Q: What does HSE06 on r²SCAN+rVV10 geometries give for calcium and hafnium co-doped Al₀.₆₇Sc₀.₃₃N, rocksalt phase, at 4.17% and 4.17% of the cation sites, respectively (zero external stress, random alloy modelled by one Al₂₈Sc₁₆Hf₂Ca₂N₄₈ SQS) (remark: this method missed its lab check)?
A: The calculated E_g (counting any defect levels) is 2.1 eV.

Task: estimate the HSE06 on r²SCAN+rVV10 geometries result for polar orthorhombic (Pca21) Hf0.5Zr0.5O2 with Ba on 6.25% of the cation sites and W on 6.25% of the cation sites (stress-free, one quasi-random Hf14Zr14Ba2W2O64 cell, lowest unconstrained path found for polarization reversal in 32 formula units).
Answer: calculated E_g (at the transition state) 4.0 eV

Task: estimate the HSE06 on r²SCAN+rVV10 geometries result for a bilayer of GaSe-type GaInS2 (S-Ga-In-S from the bottom) in AbbA CbbC stacking (sites labeled bottom to top, uppercase for anions and lowercase for cations) (remark: not checked against measurements).
Answer: calculated E_g 2.3 eV

Task: estimate the HSE06 on r²SCAN+rVV10 geometries result for a rutile cell of 12 TiO₂ formula units in which 4 Zn and 8 Sb occupy Ti sites (stress-free P42/mnm cell, most stable atomic arrangement found) (remark: not checked against measurements).
Answer: calculated E_g 2.8 eV

Q: What does HSE06 on r²SCAN+rVV10 geometries give for Ga and La co-doped wurtzite AlN (8.33% and 8.33% of cation sites, respectively) (zero external stress, random alloy modelled by one Al₄₀Ga₄La₄N₄₈ SQS) (remark: this method missed its lab check)?
A: The calculated E_g (counting any defect levels) is 3.7 eV.